{"compound": "Mg2GeSiN4", "space_group": "Pc", "system": "-1.5% uniaxial strain along [010]", "method": "PBE", "unit-cell edge length a [Å]": 5.133, "b lattice parameter [Å]": 5.347, "cell parameter along the c axis [Å]": 8.364, "density ρ [g/cm3]": 3.756, "mean nearest-neighbour distance [Å]": 1.851, "minimum distance from Mg to its nearest neighbors [Å]": 2.074}
{"compound": "In2SeS", "system": "sheet", "method": "PBEsol", "remark": "without LO-TO splitting", "maximum zone-center phonon frequency (no LO-TO splitting) [cm-1]": 274}